DFT results

formula & system & method & remark & vibrational frequency of Si in the fixed host (lowest of three modes) [cm⁻¹] & vibrational frequency of Si in the fixed host (middle of three modes) [cm⁻¹] & vibrational frequency of Si in the fixed host (highest of three modes) [cm⁻¹] \\
\hline
subsurface Si_i in Rh(110) & Si areal density 1.6 nm⁻², energetically preferred site between 2.15 and 4.3 Å deep & rev-vdW-DF2 & metastable, as a structure with a displaced host atom lies over 1 eV lower & 456 & 482 & 484 \\